DFT results

Formula; Space group; Case; Functional; Remark; Result
ordered Hg0.5Cd0.5S; P-4m2, tetragonal; -; r2SCAN+SOC; The undoped crystal's own electrons and holes change the coefficient by 10 μV/K or more up to 10¹⁸ per cm³ at 600 K and up to 10¹⁹ at 900 K, and the second set's often at heavier doping and lower temperature too. Those values, of which some even have their sign reversed, hang on the gap, and on giving electrons and holes the same relaxation time. r2SCAN usually makes a gap too narrow. HSE06 gives these bands a gap of 1.22 eV; "Seebeck coefficient S (undoped, DOS scattering, 600 K) -479 μV/K; Seebeck coefficient S (undoped, DOS scattering, 900 K) -304 μV/K"
Pr3Ni4Ge4; Immm, orthorhombic; -; DFT-r2SCAN; -; "ωp 3.7 eV; r.m.s. band velocity at the Fermi level 0.36 ×10⁶ m/s; logarithmic average phonon frequency ω_log 12 meV; coupling-weighted RMS phonon energy 15 meV; EPC constant λ × second moment of the phonon energy ⟨ω²⟩ 140 meV²; phonon energy at which the cumulative electron-phonon coupling λ(ω) reaches half its total 13 meV"
CaYCuSe2S; Cmcm, orthorhombic; -; DFT-r2SCAN; -; "electron–LO-phonon coupling constant αe 1.54; binding energy of the electron polaron 46 meV; electron-polaron mass m_pol 0.91 m0; hole Fröhlich parameter αh 1.67; binding energy of the hole polaron 50 meV; h⁺ polaron eff. mass 1.2 m0"
Cs3Sc2Cl9; R-3c, rhombohedral; T = 300 K; r2SCAN+rVV10; -; "lattice thermal conductivity 0.61 W/(m·K); lattice thermal conductivity κ_pure of isotopically pure material 0.62 W/(m·K); lattice thermal conductivity at a crystallite size of 100 nm 0.54 W/(m·K); lattice thermal diffusivity 0.46 mm²/s; constant-volume heat capacity 1.34 MJ/(m³ K); heat-capacity-weighted phonon–phonon linewidth in per cent of frequency 4.8"